First-principles data

Mn<sub>2</sub>TeS<sub>6</sub> [No. 12]
functional: r²SCAN+rVV10
electron effective mass along b: 0.48 mₑ
electron mass 5° off the c-axis: 1.1 mₑ
electron effective mass at 5° from the normal to the bc plane: 7.9 mₑ

Ca2Mg6In3 [P-62m]
functional: r²SCAN
average volume of calcium atoms by Bader partitioning: 17.4 Å³
average volume of magnesium atoms by Bader partitioning: 13.7 Å³
average volume of indium atoms by Bader partitioning: 58.0 Å³

HoMoO4Br [P-1]
functional: r²SCAN
number of 5d electrons per holmium atom in filled states: 1.2
centre of gravity of the occupied Ho 5d states with respect to the top of the valence band: -3.87 eV
number of 4d electrons per molybdenum atom in filled states: 3.4
centre of gravity of the occupied Mo 4d states with respect to the top of the valence band: -5.38 eV
number of 2p electrons per oxygen atom in filled states: 4.7
centre of gravity of the occupied O 2p states with respect to the top of the valence band: -3.72 eV

Y2Ag3In [Fmmm]
functional: r²SCAN
bulk resistivity times mean free path along the axis where the product is largest: 20.4 ×10⁻¹⁶ Ω m²

Ni<sub>2</sub>CrMo [No. 139]
functional: r²SCAN
real permittivity ε′ at 633 nm: -1.5
absorptive part ε<sub>2</sub> of the complex permittivity for 633 nm light: 42

Mo<sub>2</sub>BiS<sub>2</sub> [No. 11]
functional: r²SCAN
L*: 72
CIELAB a*: -1
yellowness (b*): -2
CIELAB chroma C*: 2

discandium trisulfide [No. 148]
functional: r²SCAN
VB1–VB2 splitting: 0.00 eV

GaNbTa<sub>2</sub> [No. 123]
functional: r²SCAN
remark: metallic, and in good metals electrons carry most of the heat
Pugh ratio (K/G): 2.27
longitudinal sound velocity: 4.84 km/s
v<sub>t</sub>: 2.55 km/s
average elastic wave velocity v<sub>m</sub>: 2.85 km/s
Debye temperature (Θ<sub>D</sub>): 329 K
glass limit of κ<sub>lat</sub>: 0.83 W m⁻¹ K⁻¹

GaCeCsSe<sub>4</sub> [No. 11]
functional: r²SCAN+rVV10
distance to the convex hull: 67 meV/atom
cohesive energy (E<sub>coh</sub>): 4.14 eV/atom
crystallographic density D<sub>x</sub>: 5.19 g cm⁻³

GaInMgO<sub>4</sub> [No. 74]
functional: r²SCAN
number of 5s electrons per indium atom in filled states: 0.5
centre of gravity of the occupied In 5s states with respect to the top of the valence band: -4.78 eV
number of 5p electrons per indium atom in filled states: 0.7
centre of gravity of the occupied In 5p states with respect to the top of the valence band: -3.13 eV
number of 4s electrons per gallium atom in filled states: 0.5
centre of gravity of the occupied Ga 4s states with respect to the top of the valence band: -5.37 eV

Cd<sub>4</sub>Te<sub>3</sub>S [No. 31]
functional: r²SCAN+rVV10
number of 3p electrons per sulfur atom in filled states: 5.2
centre of gravity of the occupied S 3p states with respect to the top of the valence band: -2.70 eV

Zn<sub>4</sub>Au<sub>5</sub>Mn [No. 123]
functional: r²SCAN
net magnetization: 0.43 Bohr magnetons per atom